Computed values

## Ga9Ni2Sc3 (No. 71)
r2SCAN results
specific surface energy of the easiest face in its most favourable termination: 1.02 J m⁻²
work function of the most stable termination of the lowest-energy surface: 4.29 eV

## Zn4Se3S (R3m), interstitial Cl
r2SCAN, against HSE06's band edges results
acceptor ionization energy: 1.39 eV
deepest defect level measured from the nearest band edge: 1.08 eV

## Co3Mn5 (No. 123)
r2SCAN results
incompressibility: 145 GPa

## MoHfC2 (No. 160)
r2SCAN results
magnetic moment per atom: 0.00 μ_B/atom

## Rh24Co23WAs24 (No. 6)
r2SCAN results
incompressibility: 198 GPa

## Ni12Pr2Ge7(10-10) surface (No. 174)
RPBE results
E_ads(H) from RPBE: -0.50 eV
RPBE E_ad(CH3): 0.65 eV
ΔE(*H) − ΔE(*CH3) (GGA-RPBE): -1.15 eV

## SnHo3Se2 (No. 164)
r2SCAN+rVV10 results
incompressibility: 72 GPa

## ZnPt7Sr2P3(001) surface (No. 119)
r2SCAN results
specific surface energy: 1.05 J m⁻²

## Ca2HgSe3 (Cc)
HSE06 results
computed bandgap: 2.53 eV

## HgAg2SI2 (No. 36)
the study of doping limits (r2SCAN, against HSE06's band edges) results
n-type doping limit below the conduction band minimum: 0.80 eV

## Pd3EuO4 (No. 223)
r2SCAN results
largest atomic magnetic moment: 6.39 μB
J_s: 0.76 T
magnitude of the spin polarisation P at the Fermi energy: 63 %
min(E_non-FM) − E_FM: 6 meV per magnetic atom

## AlLaCaO4 (No. 63)
r2SCAN results
formation energy from the elements: -3.47 eV atom⁻¹

## HfNb2Re (Fm-3m)
r2SCAN results
V/N: 17.5 Å3/atom

## In2Zr3N (No. 213)
r2SCAN results
ρ_calc: 7.84 g/cm^3
E_hull (compound itself excluded from the hull): 102 meV/atom
cohesive energy: 5.30 eV atom⁻¹
D(E_F): 0.59 per eV per atom

## Fe10Sr10O27 (No. 25)
r2SCAN results
incompressibility: 145 GPa

## PbBaP (No. 129)
r2SCAN results
incompressibility: 37 GPa

## InLuO3 (No. 185)
the study of doping limits (r2SCAN, against HSE06's band edges) results
n-type doping limit below the conduction band minimum: -1.05 eV
p-type doping limit relative to the valence band maximum: 0.94 eV
minimum of the electron and hole doping limits: -1.05 eV

## ZrCdBr6 (No. 163)
the RPA on parting layers (on PBEsol's orbitals, with r2SCAN+rVV10's spacing and relaxation) results
RPA exfoliation energy: 10.6 meV Å⁻²

## Ag5SbS4 (Cmc21), (111) surface
r2SCAN+rVV10 results
specific surface energy: 0.49 J m⁻²

## BiIn5 (No. 155)
r2SCAN results
formation energy from the elements: 0.04 eV atom⁻¹

## Zr6ZnN4 (No. 63)
r2SCAN results
magnetic moment per atom: 0.00 μ_B/atom

## W2SmCsO8(001) surface (No. 15)
r2SCAN results
remark: 4f levels left out
ionization potential: 6.81 eV

## CaNiVO9P2 (No. 62)
r2SCAN+U results
computed minimum vertical gap between the valence and conduction bands: 1.91 eV

## Zn5Te4Se (No. 156), interstitial Li atom
r2SCAN results
remark: may include the filling of a band
single-atom lithium binding energy in the host: -0.19 eV
voltage for inserting one lithium atom: -0.19 V